Crystal, Space group, System, Functional, Result, lab value
fluorite CdF₂, Fm-3m, -, PBEsol, lattice constant a 5.396 Å; density 6.358 g/cm³; mean distance to the nearest neighbour 2.337 Å; shortest distance from F to its first shell of neighbours 2.337 Å; longest distance from F to its first shell of neighbours 2.337 Å, "a = 5.4 Å (fluorite, 298 K), density = 6.3 g/cm³ (298 K)"
WMoS₂Se₂, Cm, "ε_[001] = +2.4%, uniaxial", PBE+D3(BJ), lattice constant a 12.50 Å; lattice constant b 3.202 Å; lattice constant c 11.40 Å; density 7.401 g/cm³; mean distance to the nearest neighbour 2.449 Å; shortest distance from W to its first shell of neighbours 2.407 Å, -
Ga₆P₅As, Pmm2, -0.8% biaxial strain parallel to (100), PBEsol+D3(BJ), calculated smallest direct gap 1.305 eV, -
Hf₃SiO₈, Cmmm, ordered variant in Pmmn, PBE, volume 11.5 Å³ per atom, -